Within harmonic transition-state theory on RPBE//rev-vdW-DF2, cyclo[CH(O)CHCHCHCHCH]_ad + O_ad → cyclo[CCHCH(O)CHCHCH]_ad + OH_ad on the (321) surface of Mo is found to have a log10 of the forward rate constant in s⁻¹ (200 °C, per site at unit coverages) of -3.0, a log10 of the forward rate constant in s⁻¹ (300 °C, per site at unit coverages) of -0.2, a log10 of the forward rate constant in s⁻¹ (400 °C, per site at unit coverages) of 1.8 and a log10 of the backward rate constant in s⁻¹ (300 °C, per site at unit coverages) of 6.4.
Within harmonic transition-state theory on optB88-vdW//rev-vdW-DF2, *TiI4 + *AlH2 → *AlH2I + *TiI3 on Al-terminated Al3Ti(110) (remark: the same calculation in rev-vdW-DF2 missed its lab check on barriers) is found to have a log10 of the forward rate constant in s⁻¹ (200 °C, per site at unit coverages) of 10.0, a log10 of the forward rate constant in s⁻¹ (300 °C, per site at unit coverages) of 10.5, a log10 of the forward rate constant in s⁻¹ (400 °C, per site at unit coverages) of 10.9 and a log10 of the backward rate constant in s⁻¹ (300 °C, per site at unit coverages) of 8.4.
Within harmonic transition-state theory on RPBE//rev-vdW-DF2, *MoO(OH)Cl2 + *H → *MoOCl2 + *H2O on MoSi2(10-11) (hexagonal, Si-terminated) is found to have a log10 of the forward rate constant in s⁻¹ (200 °C, per site at unit coverages) of -3.3, a log10 of the forward rate constant in s⁻¹ (300 °C, per site at unit coverages) of -0.5, a log10 of the forward rate constant in s⁻¹ (400 °C, per site at unit coverages) of 1.5 and a log10 of the backward rate constant in s⁻¹ (300 °C, per site at unit coverages) of 1.1.
Within harmonic transition-state theory on optB88-vdW//rev-vdW-DF2, CHC* dissociation to CH* + C* over the Si-terminated C54-TiSi2(111) slab (remark: the same calculation in rev-vdW-DF2 missed its lab check on barriers; the surface itself rearranges) is found to have a log10 of the forward rate constant in s⁻¹ (200 °C) of 5.5, a log10 of the forward rate constant in s⁻¹ (300 °C) of 6.9, a log10 of the forward rate constant in s⁻¹ (400 °C) of 7.8 and a log10 of the backward rate constant in s⁻¹ (300 °C, per site at unit coverages) of 3.7.
Within harmonic transition-state theory on rev-vdW-DF2, the reaction OC(O)C(O)CC(O)O* → OC(O)CC(O)CO* + O* on Cu(111) (remark: this method missed its lab check on barriers; a lower path, on which other bonds change too, may exist) is found to have a log10 of the forward rate constant in s⁻¹ (200 °C) of -0.8, a log10 of the forward rate constant in s⁻¹ (300 °C) of 1.7, a log10 of the forward rate constant in s⁻¹ (400 °C) of 3.4 and a log10 of the backward rate constant in s⁻¹ (300 °C, per site at unit coverages) of 8.5.
Within harmonic transition-state theory on optB88-vdW//rev-vdW-DF2, the reaction IrH* + H* → Ir* + H2* on Ir(111) (remark: the same calculation in rev-vdW-DF2 missed its lab check on barriers; probably too high; no saddle, and the path may rise further) is found to have a log10 of the forward rate constant in s⁻¹ (200 °C, per site at unit coverages) of 5.6, a log10 of the forward rate constant in s⁻¹ (300 °C, per site at unit coverages) of 7.4, a log10 of the forward rate constant in s⁻¹ (400 °C, per site at unit coverages) of 8.7 and a log10 of the backward rate constant in s⁻¹ (300 °C, per site at unit coverages) of 12.4.
the decomposition of surface-bound O3 to surface-bound O2 and oxygen adatom on Ni(111) was studied in harmonic transition-state theory on r2SCAN+rVV10//rev-vdW-DF2 (remark: the same calculation in rev-vdW-DF2 missed its lab check on barriers; a stray imaginary mode, so a lower structure may lie near; it probably has a faster way to split; no saddle, as the path falls straight to the products), where its log10 of the forward rate constant in s⁻¹ (200 °C) equals 5.8, its log10 of the forward rate constant in s⁻¹ (300 °C) equals 6.9 and its log10 of the forward rate constant in s⁻¹ (400 °C) equals 7.8.
the decomposition of surface-bound CH3 to surface-bound CH2 and hydrogen adatom on Ru(10-15) was studied in harmonic transition-state theory on r2SCAN+rVV10//rev-vdW-DF2 (remark: the same calculation in rev-vdW-DF2 missed its lab check on barriers), where its log10 of the forward rate constant in s⁻¹ (200 °C) equals 7.7, its log10 of the forward rate constant in s⁻¹ (300 °C) equals 8.6, its log10 of the forward rate constant in s⁻¹ (400 °C) equals 9.3 and its log10 of the backward rate constant in s⁻¹ (300 °C, per site at unit coverages) equals 6.2.
CH3N(C)CH* dissociation into CH3NC* and CH* on Rh(111) was studied in harmonic transition-state theory on rev-vdW-DF2 (remark: this method missed its lab check on barriers), where its log10 of the forward rate constant in s⁻¹ (200 °C) equals 7.9, its log10 of the forward rate constant in s⁻¹ (300 °C) equals 8.8, its log10 of the forward rate constant in s⁻¹ (400 °C) equals 9.4 and its log10 of the backward rate constant in s⁻¹ (300 °C, per site at unit coverages) equals -0.2.
Within harmonic transition-state theory on RPBE//rev-vdW-DF2, SiClF* dissociation to SiF* + Cl* over the Ru/Si-terminated CsCl-type RuSi(110) slab is found to have a log10 of the forward rate constant in s⁻¹ (200 °C) of 4.6, a log10 of the forward rate constant in s⁻¹ (300 °C) of 6.0, a log10 of the forward rate constant in s⁻¹ (400 °C) of 7.0 and a log10 of the backward rate constant in s⁻¹ (300 °C, per site at unit coverages) of 11.2.
scission of SiOCH3* into CH3O* and Si* on an Si-terminated TaSi2(10-12) surface was studied in harmonic transition-state theory on optB88-vdW//rev-vdW-DF2 (remark: the same calculation in rev-vdW-DF2 missed its lab check on barriers), where its log10 of the forward rate constant in s⁻¹ (200 °C) equals 3.5, its log10 of the forward rate constant in s⁻¹ (300 °C) equals 5.0, its log10 of the forward rate constant in s⁻¹ (400 °C) equals 6.0 and its log10 of the backward rate constant in s⁻¹ (300 °C, per site at unit coverages) equals 3.6.
Within harmonic transition-state theory on rev-vdW-DF2, WCl* + H* → W* + HCl* on tetragonal WSi2 (112), Si-terminated surface (remark: this method missed its lab check on barriers; only an estimate, as no saddle converged) is found to have a log10 of the forward rate constant in s⁻¹ (200 °C, per site at unit coverages) of -16.0, a log10 of the forward rate constant in s⁻¹ (300 °C, per site at unit coverages) of -10.8, a log10 of the forward rate constant in s⁻¹ (400 °C, per site at unit coverages) of -7.1 and a log10 of the backward rate constant in s⁻¹ (300 °C, per site at unit coverages) of 12.7.
Within harmonic transition-state theory on optB88-vdW//rev-vdW-DF2, the decomposition of surface-bound SiBr2(CH3)2 to surface-bound SiBr(CH3)2 and bromine adatom on W(110) (remark: the same calculation in rev-vdW-DF2 missed its lab check on barriers; the barrier may be too low, as DFT didn't follow the whole path) is found to have a log10 of the forward rate constant in s⁻¹ (200 °C) of 9.2, a log10 of the forward rate constant in s⁻¹ (300 °C) of 9.8, a log10 of the forward rate constant in s⁻¹ (400 °C) of 10.2, a log10 of the backward rate constant in s⁻¹ (300 °C, per site at unit coverages) of 9.4 and a log10 of the reaction probability per collision from the gas (300 °C) of 0.0.
the decomposition of surface-bound Co(C2H5)Cl to surface-bound Co(C2H4)Cl and hydrogen adatom on Co(0001) was studied in harmonic transition-state theory on r2SCAN+rVV10//rev-vdW-DF2 (remark: the same calculation in rev-vdW-DF2 missed its lab check on barriers), where its log10 of the forward rate constant in s⁻¹ (200 °C) equals 7.4, its log10 of the forward rate constant in s⁻¹ (300 °C) equals 8.3, its log10 of the forward rate constant in s⁻¹ (400 °C) equals 8.9 and its log10 of the backward rate constant in s⁻¹ (300 °C, per site at unit coverages) equals 4.5.
Al(C2H5)3(ads) → Al(C2H5)2(ads) + C2H5(ads) on RuAl(100) (Al termination, O precoverage 15.8 nm⁻²) (slab area 1.07 × 10⁻¹⁴ cm² per cell) was studied in harmonic transition-state theory on optB88-vdW//rev-vdW-DF2 (remark: the same calculation in rev-vdW-DF2 missed its lab check on clean surfaces' barriers; the surface itself rearranges; an adsorbed state may be short-lived; it may split as it lands; may include a further rebuilding of the surface; may be too fast, as any rise to the separated fragments isn't counted), where its log10 of the forward rate constant in s⁻¹ (200 °C) equals 11.4, its log10 of the forward rate constant in s⁻¹ (300 °C) equals 11.6 and its log10 of the forward rate constant in s⁻¹ (400 °C) equals 11.7.
scission of SiN(CH3)2* into N(CH3)2* and Si* on an Si-terminated Mo5Si3(110) surface was studied in harmonic transition-state theory on rev-vdW-DF2 (remark: this method missed its lab check on barriers), where its log10 of the forward rate constant in s⁻¹ (200 °C) equals 0.4, its log10 of the forward rate constant in s⁻¹ (300 °C) equals 2.3, its log10 of the forward rate constant in s⁻¹ (400 °C) equals 3.7 and its log10 of the backward rate constant in s⁻¹ (300 °C, per site at unit coverages) equals 3.8.
the reaction Al(CH3CH(CH2)CH3)3Cl* + Ti(CH3)Cl2* → Al(CH3CH(CH2)CH3)2Cl* + Ti(CH3CH(CH2)CH3)(CH3)Cl2* on Al-terminated γ-TiAl(110) was studied in harmonic transition-state theory on rev-vdW-DF2 (remark: this method missed its lab check on barriers), where its log10 of the forward rate constant in s⁻¹ (200 °C, per site at unit coverages) equals 2.5, its log10 of the forward rate constant in s⁻¹ (300 °C, per site at unit coverages) equals 4.2, its log10 of the forward rate constant in s⁻¹ (400 °C, per site at unit coverages) equals 5.3 and its log10 of the backward rate constant in s⁻¹ (300 °C, per site at unit coverages) equals -0.1.
Within harmonic transition-state theory on rev-vdW-DF2, the reaction CH* → C* + H* on Al/Co-terminated CoAl(110) (remark: this method missed its lab check on barriers) is found to have a log10 of the forward rate constant in s⁻¹ (200 °C) of 4.3, a log10 of the forward rate constant in s⁻¹ (300 °C) of 5.9 and a log10 of the forward rate constant in s⁻¹ (400 °C) of 6.9.
Within harmonic transition-state theory on r2SCAN+rVV10//rev-vdW-DF2, the reaction CH3CH(CH3)NC(CH2)NCH(CH3)CH3* → CH3CH(CH3)NCCH2* + CH3CH(CH3)N* on Si-terminated NiSi2(111) (remark: the same calculation in rev-vdW-DF2 missed its lab check on barriers) is found to have a log10 of the forward rate constant in s⁻¹ (200 °C) of 2.7, a log10 of the forward rate constant in s⁻¹ (300 °C) of 4.6, a log10 of the forward rate constant in s⁻¹ (400 °C) of 6.0 and a log10 of the backward rate constant in s⁻¹ (300 °C, per site at unit coverages) of 10.6.
the splitting of surface-bound SiI3OCH(CH2N(CH3)2)(CH3) into surface-bound SiI2OCH(CH2N(CH3)2)(CH3) and one iodine adatom on the NiSi(111) face terminated by both nickel and silicon was studied in harmonic transition-state theory on r2SCAN+rVV10//rev-vdW-DF2 (remark: the same calculation in rev-vdW-DF2 missed its lab check on barriers; it probably has a faster way to split), where its log10 of the forward rate constant in s⁻¹ (200 °C) equals 9.2, its log10 of the forward rate constant in s⁻¹ (300 °C) equals 9.9, its log10 of the forward rate constant in s⁻¹ (400 °C) equals 10.3, its log10 of the backward rate constant in s⁻¹ (300 °C, per site at unit coverages) equals -5.3 and its log10 of the reaction probability per collision from the gas (300 °C) equals 0.0.
the reaction H2* + Br* → HBr* + H* on N/Ti-terminated TiN(100) was studied in harmonic transition-state theory on RPBE//rev-vdW-DF2 (remark: freeing the products takes more than this barrier; a reactant or product has no intact minimum), where its log10 of the forward rate constant in s⁻¹ (200 °C, per site at unit coverages) equals -7.1, its log10 of the forward rate constant in s⁻¹ (300 °C, per site at unit coverages) equals -3.7 and its log10 of the forward rate constant in s⁻¹ (400 °C, per site at unit coverages) equals -1.3.
Within harmonic transition-state theory on r2SCAN+rVV10//rev-vdW-DF2, the reaction CH3NC(CH3)NC* → CH3CNCH3* + CN* on Al/Rh-terminated RhAl(110) (remark: the same calculation in rev-vdW-DF2 missed its lab check on barriers) is found to have a log10 of the forward rate constant in s⁻¹ (200 °C) of 5.8, a log10 of the forward rate constant in s⁻¹ (300 °C) of 6.9 and a log10 of the forward rate constant in s⁻¹ (400 °C) of 7.6.
Al(N(CH3)2)2Cl* dissociation to Al(N(CH3)2)Cl* + N(CH3)2* on the Al/Ni termination of NiAl(110) was studied in harmonic transition-state theory on r2SCAN+rVV10//rev-vdW-DF2 (remark: the same calculation in rev-vdW-DF2 missed its lab check on barriers; close to its periodic image, so may depend on the cell's size), where its log10 of the forward rate constant in s⁻¹ (200 °C) equals 4.9, its log10 of the forward rate constant in s⁻¹ (300 °C) equals 6.4, its log10 of the forward rate constant in s⁻¹ (400 °C) equals 7.5, its log10 of the backward rate constant in s⁻¹ (300 °C, per site at unit coverages) equals 10.2 and its log10 of the reaction probability per collision from the gas (300 °C) equals 0.0.
Within harmonic transition-state theory on optB88-vdW//rev-vdW-DF2, the reaction SiI3CH2CHCH2* → SiI2CH2CHCH2* + I* on Si-terminated CoSi2(111) (remark: the same calculation in rev-vdW-DF2 missed its lab check on barriers) is found to have a log10 of the forward rate constant in s⁻¹ (200 °C) of 7.0, a log10 of the forward rate constant in s⁻¹ (300 °C) of 8.0, a log10 of the forward rate constant in s⁻¹ (400 °C) of 8.7, a log10 of the backward rate constant in s⁻¹ (300 °C, per site at unit coverages) of -4.0 and a log10 of the reaction probability per collision from the gas (300 °C) of -4.4.